Formula	Symmetry	Case	Method	Remark	Result
(100)-oriented tetragonal Mn2 Si2 Y1 surface	#139	t_film = 5.8 Å	HSE12	-	magnetic moment 1.41 μB per atom
calcium platinum phosphide CaPtP	P2$_{1}$3, cubic	(110)-oriented surface, 8.7 Å slab	r2SCAN+SOC	-	work function 2.67 eV
Pt2NiCu3	C2/m	Pd substituting for Pt, 1 in 12	DFT-r2SCAN	-	substitution energy 0.26 eV
intermetallic Rh$_{4}$Ni	I4/m, tetragonal	-	r2SCAN+rVV10	-	formation energy 0.04 eV per atom
Sn2Ge2S3Se5	-	sheet	r2SCAN+rVV10	doubtful	electron affinity 5.73 eV
ZrCoGe	Pnma	(001) surface, 10.7 Å film	DFT-HSE06	-	calculated band gap 0.00 eV
HfNb2TiO8	Pm	-	mBEEF	-	density of states within about 0.4 eV of the Fermi level 0.237 states/eV per atom
intermetallic RhCu$_{5}$	R32, rhombohedral	neutral Cu vacancy defect (next to 9 Cu and 3 Rh), 24-site supercell	DFT-HSE06	-	density of states within about 0.4 eV of the Fermi level 0.309 states/eV per atom
ruthenium iridium oxide RuIrO$_{4}$	Cmmm, orthorhombic	-	SevenNet-l3i5 (machine-learned potential)	-	bulk modulus 256 GPa
rubidium sodium gold oxide RbNa$_{2}$AuO$_{2}$	Pnnm, orthorhombic	(100)-oriented surface, 11.2 Å slab	DFT-PBEsol	-	ionization energy 3.36 eV
LaYPS	R3m, rhombohedral	-	MS-PBEl	-	density of states within about 0.4 eV of the Fermi level 0.346 states/eV per atom
lead tin oxide Pb$_{3}$SnO$_{6}$	R$\bar{3}$, rhombohedral	(11$\bar{2}$0)-oriented surface, 11.9 Å slab	r2SCAN+rVV10	doubtful: it includes the strain energy of another functional's geometry	surface energy 1.10 J/m²
brannerite (UTi$_{2}$O$_{6}$)	-	-	EV93	doubtful	density of states within about 0.2 eV of the Fermi level 0.530 states/eV per atom; spin polarisation near the Fermi level 95.09 %
strontium copper oxide SrCu$_{2}$O$_{3}$	Pmmn, orthorhombic	substitutional Br on the O site (6-fold site), 1 out of 24	SOGGA	-	density of states within about 0.4 eV of the Fermi level 0.312 states/eV per atom
CrCo5	-	(100) film, about 7 Å thick ({110} on the underlying cubic axes), with Fe for the outermost Co	DFT (LDA)	doubtful	magnetic moment 1.12 μB per atom
lead sulfide Pb$_{6}$S$_{5}$	C2/m, monoclinic	(110)-oriented surface, 11.8 Å slab	HSE03	-	calculated band gap 0.00 eV
intermetallic CoNi$_{2}$Cu	I4/mmm, tetragonal	(100)-oriented surface, 5.2 Å slab	DFT-PBEsol	-	magnetic moment 0.78 μB per atom
sodium cobalt oxide Na$_{3}$CoO$_{2}$	P4$_{2}$/mnm, tetragonal	(100)-oriented surface, 4.6 Å slab	HISS	-	electron affinity 1.23 eV
strontium hafnate (SrHfO$_{3}$)	Cmcm, orthorhombic	substitutional Y on the Sr site (8-fold site), 1 out of 8	DFT-r2SCAN	-	substitution energy 1.69 eV
cobalt nickel indium antimonide CoNi$_{2}$InSb	P$\bar{6}$m2, hexagonal	(11$\bar{2}$0)-oriented surface, 4.1 Å slab	DFT-r2SCAN	-	density of states within about 0.2 eV of the Fermi level 1.008 states/eV per atom
intermetallic YPd$_{2}$Sn	Fm$\bar{3}$m, cubic	-	DFT-PBEsol	-	density of states within about 0.2 eV of the Fermi level 0.508 states/eV per atom; mean Fermi velocity 5.070 10⁵ m/s
Ir2InO6	P-31m	neutral In interstitial, 27-atom cell	DFT-PBEsol	-	density of states within about 0.4 eV of the Fermi level 0.535 states/eV per atom; net spin moment of the cell 0.000 μB; largest spin moment on one atom 0.000 μB
francium tin iodide Fr$_{2}$SnI$_{4}$	I4/mmm, tetragonal	(100)-oriented surface, 9.2 Å slab	HISS+SOC	-	electron affinity 3.38 eV
calcium nitride (Ca$_{3}$N$_{2}$)	C2/m, monoclinic	substitutional C on the N site (site 2 of 3), 1 out of 12	DFT-r2SCAN	doubtful: two programs disagree under PBEsol	largest spin moment on one atom 0.655 μB